{"formula": "Ga–P bond cleavage in GaCl2(H2O)-PH2 (a cluster model of GaP) by HCl in aqueous solution", "case": "pathway with the new ligand coordinating to the metal first, 3 additional explicit waters, preformed etchant complex at 1 mol/L", "xc": "LC-ωPBE-D3(BJ)/SMD//B3LYP-D4", "remark": "this method missed its lab check; includes the metal's uptake of water; the metal may hold too few waters", "Gibbs energy of the first intermediate relative to the separated reactants (with the bond whole and no new group other than water on the metal, 25 °C) [kJ/mol]": -13.9}
{"formula": "HF2⁻ attack on a MoO2(OH)-OMoO2OH cluster representing MoO3 with Mo–O bond rupture in aqueous medium", "case": "3 additional explicit waters, etchant concentration 1 mol/L, via initial coordination of the entering group to the metal", "xc": "r2SCAN-D4/SMD//B3LYP-D4", "remark": "this method missed its lab check; includes the metal's uptake of water; the metal may hold too few waters; forms with a further bridge, which can be much lower, were left out", "Gibbs energy of the first intermediate relative to the separated reactants (with the bond whole and a new group other than water on the metal, 25 °C) [kJ/mol]": -47.1}
{"formula": "the aqueous cleavage of the Si-O bond of Si(OSiH3)F2-OSiH3 (a cluster model of SiO2) by H3PO4", "case": "3 further explicit waters, etchant at 1 mol/L, associative path", "xc": "r2SCAN-D4/SMD//B3LYP-D4", "remark": "this method missed its lab check", "Gibbs energy of the first intermediate relative to the separated reactants (adduct, 25 °C) [kJ/mol]": 20.8, "Gibbs energy of the second transition state relative to the separated reactants (H transfer, 25 °C) [kJ/mol]": 41.0, "Gibbs energy of the third intermediate relative to the separated reactants (adduct, 25 °C) [kJ/mol]": 49.6}
{"formula": "breaking of the silicon–silicon bond in SiF3-Si(SiH3)2GeH3 (a molecular model of SiGe) by the OH⁻ ion in water", "case": "3 added explicit waters, c(etchant) = 1 mol/L, along the associative path", "xc": "r2SCAN-D4/SMD//B3LYP-D4", "remark": "this method missed its lab check", "Gibbs energy of the first intermediate relative to the separated reactants (adduct, 25 °C) [kJ/mol]": -68.0, "Gibbs energy of the second transition state relative to the separated reactants (Si-O forms, 25 °C) [kJ/mol]": -31.6, "Gibbs energy of the second intermediate relative to the separated reactants (adduct, 25 °C) [kJ/mol]": -37.7, "Gibbs energy of the third transition state relative to the separated reactants (Si-Si breaks, 25 °C) [kJ/mol]": -18.9, "Gibbs energy of the third intermediate relative to the separated reactants (with the bond broken and a new group on the center, 25 °C) [kJ/mol]": -52.5, "Gibbs energy of the fourth transition state relative to the separated reactants (H transfer, 25 °C) [kJ/mol]": -50.9}
{"formula": "the aqueous cleavage of the Si-Si bond of SiH3-SiH3 (a cluster model of silicon) by NH3", "case": "3 further explicit waters, etchant at 1 mol/L, direct path with no adduct", "xc": "LC-ωPBE-D3(BJ)/SMD//B3LYP-D4", "remark": "this method missed its lab check", "Gibbs energy of the first intermediate relative to the separated reactants (with the bond broken and a new group on the center, 25 °C) [kJ/mol]": 144.9, "Gibbs energy of the second intermediate relative to the separated reactants (with the bond broken and a new group on the center, 25 °C) [kJ/mol]": 125.6, "Gibbs energy of the third transition state relative to the separated reactants (2 H transfers, 25 °C) [kJ/mol]": 121.7}
{"formula": "breaking of the Ge-O bond in a cluster model of GeO, Ge(OH)-OGeOH, by HF with H3O⁺ participation in the aqueous phase", "case": "associative route in 1 M pre-associated etchant with 3 extra explicit solvent waters", "xc": "ωB97M-V/SMD//B3LYP-D4", "remark": "this method missed its lab check", "Gibbs energy of the first intermediate relative to the separated reactants (adduct, 25 °C) [kJ/mol]": -25.8, "Gibbs energy of the second transition state relative to the separated reactants (Ge-F forms, Ge-O breaks and H transfer, 25 °C) [kJ/mol]": -3.8, "Gibbs energy of the second intermediate relative to the separated reactants (adduct, 25 °C) [kJ/mol]": -35.2, "Gibbs energy of the third intermediate relative to the separated reactants (adduct, 25 °C) [kJ/mol]": -51.7, "Gibbs energy of the fourth transition state relative to the separated reactants (Ge-O forms and Ge-O breaks, 25 °C) [kJ/mol]": -33.3, "Gibbs energy of the product complex relative to the separated reactants (25 °C) [kJ/mol]": -47.1}
{"formula": "aqueous cleavage of the Si-Si bond of SiF3-SiH2PH2 (a cluster model of phosphorus-doped silicon) by F⁻", "case": "3 added explicit waters, c(etchant) = 1 mol/L, along the associative path", "xc": "ωB97M-V/SMD//B3LYP-D4", "remark": "this method missed its lab check", "Gibbs energy of the first intermediate relative to the separated reactants (adduct, 25 °C) [kJ/mol]": -23.6, "Gibbs energy of the second transition state relative to the separated reactants (Si-O forms, 25 °C) [kJ/mol]": -7.4, "Gibbs energy of the second intermediate relative to the separated reactants (adduct, 25 °C) [kJ/mol]": -8.7, "Gibbs energy of the third transition state relative to the separated reactants (Si-Si breaks and 2 H transfers, 25 °C) [kJ/mol]": 44.0, "Gibbs energy of the product complex relative to the separated reactants (25 °C) [kJ/mol]": -136.9}
{"formula": "reaction of the F⁻ anion with SiF3–Ge(GeH3)3 (model compound for SiGe) that cleaves the Si–Ge linkage in water", "case": "3 added explicit waters, c(etchant) = 1 mol/L, along the associative path", "xc": "LC-ωPBE-D3(BJ)/SMD//B3LYP-D4", "remark": "this method missed its lab check", "Gibbs energy of the first intermediate relative to the separated reactants (adduct, 25 °C) [kJ/mol]": -13.7, "Gibbs energy of the second transition state relative to the separated reactants (Si-O forms, 25 °C) [kJ/mol]": 9.7, "Gibbs energy of the second intermediate relative to the separated reactants (adduct, 25 °C) [kJ/mol]": -5.9, "Gibbs energy of the third transition state relative to the separated reactants (Si-Ge breaks, 25 °C) [kJ/mol]": 39.8, "Gibbs energy of the third intermediate relative to the separated reactants (with the bond broken and a new group on the center, 25 °C) [kJ/mol]": 23.7, "Gibbs energy of the fourth transition state relative to the separated reactants (H transfer, 25 °C) [kJ/mol]": 22.9}
{"formula": "H2F3⁻ attack on a Si(OH)F2-OSiH3 cluster representing SiO2 with Si–O bond rupture in aqueous medium", "case": "3 added explicit waters, c(etchant) = 1 mol/L, along the associative path", "xc": "LC-ωPBE-D3(BJ)/SMD//B3LYP-D4", "remark": "this method missed its lab check", "Gibbs energy of the first intermediate relative to the separated reactants (adduct, 25 °C) [kJ/mol]": 3.4}
{"formula": "Si-Si bond cleavage in SiF3-SiH2F (a cluster model of silicon) by OH⁻ in aqueous solution", "case": "3 added explicit waters, c(etchant) = 1 mol/L, along the associative path", "xc": "DLPNO-CCSD(T)/CBS//B3LYP-D4 plus ωB97M-V/SMD solvation", "remark": "this method missed its lab check", "Gibbs energy of the first intermediate relative to the separated reactants (adduct, 25 °C) [kJ/mol]": -79.7, "Gibbs energy of the second transition state relative to the separated reactants (Si-Si breaks, 25 °C) [kJ/mol]": 2.7, "Gibbs energy of the second intermediate relative to the separated reactants (with the bond broken and a new group on the center, 25 °C) [kJ/mol]": -16.8, "Gibbs energy of the third transition state relative to the separated reactants (2 H transfers, 25 °C) [kJ/mol]": -10.2, "Gibbs energy of the product complex relative to the separated reactants (25 °C) [kJ/mol]": -200.3}